DFT results

According to r²SCAN+rVV10, S substituting for P (site 2 of 5) in B6P5As [Cm] (1 in 10) (remark: doubtful: it includes the strain energy of another functional's geometry) has a substitutional energy of 1.77 eV.